Computed values

Formula  Symmetry  Method  Remark  Formation energy per atom [eV atom⁻¹]
ordered GaTe0.5Se0.5  #8  DFT-LDA  doubtful: it includes the strain energy of another functional's geometry  -0.4